Simulation summary

kagome FeSn in P6/mmm, (0001) surface by RPBE → adsorption energy of COOH by RPBE -0.53 eV, adsorption energy of HCOO by RPBE -1.09 eV, adsorption energy of COOH less that of HCOO by RPBE 0.553 eV